Computed values

With r²SCAN, we obtain for rhombohedral BePb3S2Se2 in R3m a reciprocal of the direction-averaged inverse hole effective mass of 0.674 m_e.
With MS-B86bl, we obtain for monoclinic POF in P2_1 (remark: doubtful) a reciprocal of the direction-averaged inverse hole effective mass of 1.175 m_e.